LAK on r2SCAN geometries run on a-InGaZnO4 (cooling rate 270 K/ps), O atom (neighbours In at 2.12 Å (which has 4 O), In at 2.18 Å (5 O), In at 2.27 Å (5 O); 2.49 Å from the defect) with the most spin in its sphere at an O vacancy (charge +1; the missing O was bonded to 3 In and 1 Ga; nearest metals In at 1.5 Å, In at 2.1 Å, In at 2.4 Å, Ga at 2.8 Å and In at 3.6 Å) (remark: not checked against measurements; a learned potential made the glass; this form is never the stable one in HSE06) finished: ¹⁷O Fermi contact term = -99.0 MHz, ¹⁷O hyperfine principal value (smallest in magnitude) = -73.0 MHz, ¹⁷O hyperfine principal value (intermediate in magnitude) = -74.0 MHz, ¹⁷O hyperfine tensor eigenvalue of greatest magnitude = -152 MHz